Calculated properties

[PBE0-D3(BJ)//ωB97X-D3(BJ)] intermediate of the gas-phase ligand exchange Rh(acac)(cod) + SiCl4 → Rh(cod)Cl + SiCl3OC(CH3)(CHC(CH3)(O)), singlet, with both the old and the new bonds; acac: acetylacetonate, cod: 1,5-cyclooctadiene (remark: not checked against measurements): enthalpy change from the free reactants at 298 K = 24.2 kJ/mol
[HSE06] near-interface V_In in a pseudomorphic In₀.₅Ga₀.₅As/InP(001) heterostructure, InP side of interface 1, depth 6.7 Å, 4 P first neighbours (remark: one site in one model; the defect moves or rebonds away from this site; this method missed its lab check): Hubbard U of the defect level, U_eff, with q = +2 as the middle charge state = -0.71 eV, Hubbard U of the defect level, U_eff, with q = +1 as the middle charge state = 1.33 eV
[HSE06 on r2SCAN geometries] amorphous indium-gallium oxide (1:5 In:Ga), O atom (of a hydroxyl; neighbours Ga at 1.83 Å (which has 4 O); H at 0.983 Å; 0.98 Å from the defect) at interstitial H (charge -1; as a hydroxyl; nearest metals Ga at 2.3 Å, Ga at 2.5 Å, Ga at 2.6 Å, Ga at 2.7 Å and Ga at 2.7 Å) (remark: such values missed their lab check; a learned potential made the glass; metals trap two of the electrons, and in HSE06 such forms are almost never as stable as charge +1; includes a lasting rearrangement of the glass; the sign means little, as η is near 1): nuclear quadrupole coupling constant C_Q of ¹⁷O = 5.74 MHz, electric-field-gradient (EFG) asymmetry η = 0.98
[RPBE on rescaled rev-vdW-DF2 geometries] substitutional niobium impurity on a host site 4.5 Å below the stepped (211) face of rhodium (remark: the same calculation in rev-vdW-DF2 missed its lab check on pure metals): substitutional formation energy E_form (Nb supplied by solid niobium, Rh removed to solid rhodium) = -1.65 eV
[r2SCAN with semicore states] non-crystalline In–Ga–Zn oxide with [In]:[Ga]:[Zn] = 3:1:1, O atom (bonded to 3 In and 1 Ga at 2.05 to 2.28 Å), defect-free quenched configuration #7 (remark: such values missed their lab check; a learned potential made the glass): nuclear quadrupole coupling constant C_Q of ¹⁷O = -1.97 MHz
[r2SCAN+rVV10] O-precovered Ru(0001) (0.25 ML, hcp sites, 2×2), surface Ru atom (bonded to H and 9 Ru, and to C and Mo of the adsorbate; 1.1 Å below the adsorbate-free surface's top heavy atom) beside intact adsorbed Mo(C6H6)2, coverage 0.99 × 10¹⁴ cm⁻² (remark: partly dissociated, with a bond stretched by over 18%; at best metastable, as a reacted form is lower; a bond of the surface opens): ruthenium–hydrogen bond length = 1.89 Å, lower end of the Ru–Ru bond-length range = 2.63 Å, length of the longest ruthenium–ruthenium bond = 2.76 Å, surface–adsorbate Ru–C bond length = 2.45 Å, surface–adsorbate Ru–Mo bond length = 2.90 Å
[r²SCAN] non-crystalline In–Ga–Zn oxide with [In]:[Ga]:[Zn] = 1:1:4, In atom (bonded to 5 O; 2.99 Å from the defect) at an O vacancy (charge 0; the missing O was bonded to 1 In and 2 Zn; nearest metals Zn at 1.6 Å, Zn at 1.7 Å, In at 1.8 Å, Zn at 2.8 Å and In at 3.0 Å) (remark: such values missed their lab check, which had only other elements; a learned potential made the glass): ¹¹⁵In quadrupolar coupling constant C_Q = 197 MHz, electric-field-gradient (EFG) asymmetry η = 0.31
[HISS] Sn on Ga's site with added H near the interface of amorphous SiO2 on β-Ga2O3(-201), 2.6 Å into the β-Ga2O3 from interface 1 (remark: one site in one model; a metastable level in HSE06; its depth differs with its charge; the same calculation in HSE06 missed its lab check): (+2/+1) charge-state transition level above the valence-band edge of β-Ga₂O₃ = 4.38 eV
[r²SCAN] amorphous In-Ga-Zn oxide (In:Ga:Zn = 1:4:1), O atom (bonded to 1 In and 2 Ga; 3.70 Å from the defect) at interstitial H (charge -1; as H on metal; nearest metals Ga at 1.7 Å, Ga at 1.8 Å, Ga at 2.7 Å, Ga at 2.9 Å and Zn at 3.2 Å) (remark: such values missed their lab check; a learned potential made the glass; usually not the lowest form at this charge): nuclear quadrupole coupling constant C_Q of ¹⁷O = 5.88 MHz, electric-field-gradient (EFG) asymmetry η = 0.51
[r2SCAN+rVV10] B4 Al₀.₆₇Sc₀.₃₃N with 8.33% As occupancy of the anion site, no applied stress, one quasirandom Al₃₂Sc₁₆N₄₄As₄ supercell, single-domain homogeneous reversal by way of the h-BN-type structure (remark: this method missed its lab check; real films switch at far lower fields): forward intrinsic coercive field (maximum-slope estimate from the switching path) = 26.2 MV/cm, intrinsic coercive field from the maximum slope of the switching path, backward = 27.7 MV/cm
[DD-PBE0 on HSE06 geometries] rutile TiO₂ [P4₂/mnm], Tc_{Ti}, charge -2, spin 3/2, about Cs symmetry, nucleus: Ti with 6 O at 2.00 to 2.03 Å, 3.58 Å from the atom with the most spin (remark: hardly checked against measurements for such a metal; this charge is never the stable one; much of the isotropic part may be the PAW potential's error; the orbital term is left out, and may be large): ⁴⁷Ti isotropic hyperfine coupling constant = 6.82 MHz
[DD-PBE0 on HSE06 geometries] wurtzite GaN, Moᵢ, charge +1, spin 1/2, about C3v symmetry, nucleus: Ga with 4 N at 1.92 to 2.00 Å and 1 Mo at 2.69 Å, 2.69 Å from the atom with the most spin, mean of 3 alike (remark: the sign means little, as η is near 1): C_Q(⁶⁹Ga) = -15.2 MHz
[ωB97M-V//ωB97X-D3(BJ)] gas-phase protolysis Pt(CH3)3Cp + PH3 → Pt(CH3)2(PH2)Cp + CH4 (remark: this method missed its lab check on transition metals' reaction enthalpies): ΔH of reaction at 298 K = -84.3 kJ/mol, Gibbs free energy change for the reaction at 100 °C and 1 bar = -77.2 kJ/mol, Gibbs free energy change for the reaction at 200 °C and 1 bar = -75.7 kJ/mol, Gibbs free energy change for the reaction at 300 °C and 1 bar = -74.2 kJ/mol, Gibbs free energy change for the reaction at 400 °C and 1 bar = -72.8 kJ/mol
[r²SCAN] α-quartz SiO₂, C_{Si}-Va_{O}, N↑ − N↓ equivalent to 0 μB at q = 0 and 1 μB at q = -1, higher-lying local minimum at q = -1 (remark: this method missed its lab check): (0/-) acceptor level above the valence band = 6.27 eV, (0/-) acceptor level below the conduction band = 0.34 eV
[r2SCAN+rVV10] freestanding (112)-oriented tetragonal Hf₀.₅Zr₀.₅O₂ (P42/nmc) thin film with a thickness of 8 cation layers, Miller indices referred to a 3.6 × 3.6 × 5.2 Å cell, alternating Hf and Zr planes, 1 O each replaced by 2 Cl per surface per 37 Å² cell (remark: not checked against measurements; it may have no barrier to the lower form; only metastable): eff. coordination no., cation layer 7 from the higher-vacuum-level side = 6.1, eff. coordination no., cation layer 8 from the higher-vacuum-level side = 5.8
[DD-PBE0 on HSE06 geometries] monoclinic HfO₂, N_{O}-Y_{Hf}, charge -1, spin 1/2, on the O site with 4 Hf at a mean 2.20 Å, about C1 symmetry, nucleus: O with 4 Hf at 2.12 to 2.30 Å, 2.6 Å from the atom with the most spin (remark: this charge is never the stable one): a_iso(¹⁷O) = -12.8 MHz, uniaxial hyperfine constant b of the oxygen-17 nucleus (A∥ = a + 2b) = -5.37 MHz, C_Q(¹⁷O) = -0.76 MHz, net spin within the atom's Voronoi cell = 0.030 electrons
[HISS] interstitial hydrogen in amorphous indium silicon oxide (In:Si = 14:1), S5 (152-atom structural model) (remark: a learned potential made the glass; the activation energy is too high, to judge by measurements on In-Ga-Zn oxides): long-range migration enthalpy E_m from the ground-state site, q = +1 = 1.53 eV
[r²SCAN] amorphous Ga-Zn oxide (Ga:Zn = 1:1), O atom (bonded to 2 Ga and 1 Zn; 3.42 Å from the defect) at an O vacancy holding one H (charge +1; as H on metal; the missing O was bonded to 2 Ga and 1 Zn; nearest metals Ga at 1.5 Å, Ga at 2.1 Å, Zn at 2.3 Å, Ga at 3.3 Å and Ga at 3.4 Å) (remark: such values missed their lab check; a learned potential made the glass): nuclear quadrupole coupling constant C_Q of ¹⁷O = 5.20 MHz, electric-field-gradient (EFG) asymmetry η = 0.44
[r2SCAN on HSE06 geometries] Si2N2O [Cmc21], F on O's site next to O on N's site, charge +1, spin 1/2, about C1 symmetry, nucleus: F with 1 Si at 1.66 Å, part of the defect, 2.15 Å from the atom with the most spin (remark: this charge is never the stable one; in a test radical the isotropic part was over 25% off the all-electron value): a_iso(¹⁹F) = 1012 MHz, anisotropic hf coupling A_aniso of ¹⁹F (A∥ = A_iso + 2A_aniso) = 144 MHz
[RPBE on r2SCAN+rVV10 geometries] short-circuited TiN(111)/Hf₀.₅Zr₀.₅O₂(001)/TiN(111) capacitor with a polar Pca2_1 film and N-terminated electrodes, 8 cation planes thick, ordered alloy, rock-salt TiN strained to fit the film, abrupt single-domain model, polarization counted from cubic fluorite, with 1 O added for each outermost cation at its top interface (remark: not checked against measurements; an electrode reconstructed; sensitive to spin; such voltages were far off in lab checks, mostly with the wrong sign): V_bi at D = 0 (top electron barrier minus bottom) = -0.18 V
[DD-PBE0 on r2SCAN geometries] single interstitial Mo atom in a-La₂Si₂O₇, averaged over the lowest-energy site in each cell (remark: not checked against measurements; a learned potential made the glass; this method may prefer other sites): (5+/4+) transition level above the valence band = 3.25 eV
[DD-r2SCAN] wurtzite AlN, P_{N}, net magnetization 1 μB (q = +3), 0 μB (q = +2) (remark: the same atoms are lower as another defect): mass-weighted displacement ΔQ between charge states +3 and +2 = 1.40 amu^½ Å, largest atomic displacement between the +3 and +2 charge states = 0.15 Å
[rev-vdW-DF2] Ir(100)-mediated conversion of the SiOC(CH₃)(CHC(CH₃)(O)) adsorbate to acetylacetonate and Si adspecies, acac: acetylacetonate (remark: the barrier may be too low, as DFT didn't follow the whole path): length of the breaking O-Si bond in the transition state = 2.35 Å, rigid-slab imaginary frequency at the first-order saddle point, given as a positive number = 63 cm⁻¹, q_Bader(ads) at the TS = 0.36 e, ZPE correction to E_a,fwd = 0.02 eV
[G0W0@ωB97X-D3(BJ)//ωB97X-D3(BJ)] gaseous CH2OH, name: hydroxymethyl radical (remark: not checked against measurements): ionisation energy of occupied level 1, counted from the highest, degenerate levels grouped = 8.1 eV, ionisation energy of occupied level 2, counted from the highest, degenerate levels grouped = 13.1 eV, ionisation energy of occupied level 3, counted from the highest, degenerate levels grouped = 13.5 eV, ionisation energy of occupied level 4, counted from the highest, degenerate levels grouped = 14.6 eV, ionisation energy of occupied level 5, counted from the highest, degenerate levels grouped = 15.9 eV, ionisation energy of occupied level 6, counted from the highest, degenerate levels grouped = 16.2 eV
[RPBE//r2SCAN+rVV10] Ge(111), with one H on each top Ge atom, reaction Ge-H* + ZnEt2 → Ge-ZnEt* + C2H6 (ligand exchange on a hydrogen-ended surface), 1.25 nm² cell (remark: not checked against measurements): E_a from the adsorbed state = 1.05 eV, E_TS relative to separated reactants = 1.39 eV, reverse barrier from the adsorbed products = 2.18 eV, maximum uphill energy along the full pathway through desorption, from any state to any later one = 1.39 eV
[RPBE on rescaled r2SCAN geometries] orthorhombic Ni₂Si [Pnma], substrate-free layer, 0.37 nm thick, parallel to the (010) plane, 2-atomic-layer-thick film: density of states at the Fermi level = 1.06 states/(eV atom)
[rev-vdW-DF2] bare monoclinic ZrO2(001), ordered monolayer of the thiol C8H18S (R-SH → RS* + H*, R = octyl, H* on a surface anion), 2.48 molecules per nm², 2 per cell (remark: this kind of calculation missed its lab check; such tilts were far too large; includes a rearrangement of the surface): average inclination of the tails to the substrate normal = 65 deg
[r²SCAN] non-crystalline In₂O₃, In atom (bonded to 6 O; 3.11 Å from the defect) at interstitial H (charge -1; as a hydroxyl; nearest metals In at 2.3 Å, In at 2.6 Å, In at 2.7 Å, In at 2.9 Å and In at 3.0 Å) (remark: such values missed their lab check, which had only other elements; a learned potential made the glass; metals trap two of the electrons, and in HSE06 such forms are almost never as stable as charge +1; includes a lasting rearrangement of the glass): ¹¹⁵In quadrupolar coupling constant C_Q = 154 MHz, electric-field-gradient (EFG) asymmetry η = 0.24
[r2SCAN ΔSCF on r2SCAN+rVV10 geometries] (0001) face of wurtzite-structure ZnO after hydroxylation, carrying 5.6 OH bridges per nm², surface O atom (bonded to Zn, and to Cl of the adsorbate; 0.7 Å above the adsorbate-free surface's top heavy atom) beside reacted ClF3 (split into ClF2 (on O and Zn) and F (on Zn)), coverage 0.92 × 10¹⁴ cm⁻² (remark: its lab check passed, but had no case like this; the slab has an unscreened polarization field; the slab's own field lowers the top's lines by roughly 0.2 eV against the substrate's; other products may be lower; less sure, as electrons probably drifted into a level that the hole pulls down): O 1s BE (vs. E_vac of the adsorbate-free surface, one-point calibration to experiment) = 536.29 eV, XPS chemical shift of O 1s from the substrate component = 3.02 eV
[ωB97M-V/C-PCM//B3LYP-D4] aqueous cleavage of the Si-Si bond of SiH(OSiH3)2-SiH3 (a cluster model of silicon's native oxide) by F⁻ with NH4⁺, reactants plus 3 explicit H2O, preformed etchant complex conc. 1 M, associative mechanism (remark: this method missed its lab check): Gibbs energy change ΔG for forming the prereaction complex from the separated reactants at 25 °C = 33.8 kJ/mol, first transition-state free energy referenced to the reactants at infinite separation (silicon–fluorine bond formation, 25 °C) = 38.6 kJ/mol, ΔG of the first intermediate (adduct) vs. separated reactants at 25 °C = 28.0 kJ/mol, Gibbs free energy ΔG at 25 °C of the second transition state, in which the Si–Si bond breaks, referenced to infinitely separated reactants = 58.4 kJ/mol, Gibbs free energy of the second intermediate (bond cleaved, new group on the central atom) relative to the separated reactants at 25 °C = 37.6 kJ/mol, G(TS3, 2 H transfers) − ΣG(isolated reactants) at 25 °C = 52.2 kJ/mol
[rev-vdW-DF2] Al(CH3CH(CH2)CH3)2I adsorbed on Al/Cu-terminated η2-CuAl(001) (axes b < c < a): ΔZPE of adsorption = -0.01 eV, net atoms-in-molecules (AIM) charge of the adsorbate = -0.41 e, adsorption-induced work function shift Δφ for a surface area of 1.48 nm² per adsorbate = -0.16 eV, upper end of the adsorbate's harmonic vibrational spectrum = 2997 cm⁻¹
[ωB97M-V/C-PCM//B3LYP-D4] the aqueous cleavage of the Si-H bond of Si(SiH3)3-H (a cluster model of silicon) by F⁻, no further explicit waters, etchant at 1 mol/L, associative path (remark: this method missed its lab check; the vibrations don't confirm a saddle; with so few waters the separated reactants lie too high, so the etchant seems too reactive): first transition-state free energy referenced to the reactants at infinite separation (silicon–fluorine bond formation, 25 °C) = 6.3 kJ/mol